Crystal	Symmetry	Case	Functional	Remark	Formation energy [eV atom⁻¹]
HfSnS4	Pmc21	sheet, 1 layer	rVV10	-	-1.0
HfTi₃Se₈	P3̄m1, #164	-	HSE06+D3(BJ)	doubtful: it includes the strain energy of another functional's geometry	-1.3
WMo₂S₅Te	Cm, #8	two-dimensional crystal, 1 ML	r2SCAN meta-GGA	doubtful: it includes the strain energy of another functional's geometry	-0.8
BiNbO4	Cmc21	-	SevenNet-0 (machine-learned potential)	-	-2.1
VTa₂Si₂	P4/mbm, #127	-	DFT (PBEsol)	-	-0.6
W₂Cr	I4/mmm, #139	-	SevenNet-0 (machine-learned potential)	-	-0.1
Ti₂NbCo₄Ge₄	Immm, #71	-	DFT (PBEsol)	-	-0.5
Np₄O₄I₃Br	I4mm, #107	-	SevenNet-l3i5 (machine-learned potential)	doubtful: it includes the strain energy of another functional's geometry	-2.2
WNi₂Si₃	Pmc2₁, #26	-	HSE06 hybrid DFT	doubtful: it includes the strain energy of another functional's geometry	-0.4
NbVNi₆	P6̄m2, #187	-	r2SCAN meta-GGA	-	-0.2
SrNiTeO₆	P312, #149	-	HSE06 hybrid DFT	-	-1.5
Sb2AsTe2	C2/m	-	HSE06+D3(BJ)	doubtful: it includes the strain energy of another functional's geometry	0.0